Simulation summary

crystal	symmetry	case	method	EA [eV]	expt.
GaTe	R-3m	sheet, 3 layers	DFT (r2SCAN)	3.98	-
OZn	Pbca, #61	(100) slab, t_film = 8.2 Å	DFT-PBEsol	4.43	OZn (P63mc): electron affinity 4.2 eV (approximate)